Calculated properties

At the PBEsol ΔSCF on r2SCAN+rVV10 geometries level, a Cl atom (bonded to 3 Zn of the surface) of reacted SiMe3Cl (split into C3H9FSi (with F from the slab, with no bond to the surface) and Cl (on Zn)) on fluorinated wurtzite ZnO(0001), with 5.6 bridging F per nm² (areal coverage of 0.92 per square nanometer) (remark: its lab check passed, but had no case like this; the slab has an unscreened polarization field; the slab's own field lowers the top's lines by roughly 0.2 eV against the substrate's; other products may be lower) shows a core-level Cl 2p3/2 binding energy (from the vacuum level of the adsorbate-free surface, calibrated to one measured line) of 204.33 eV.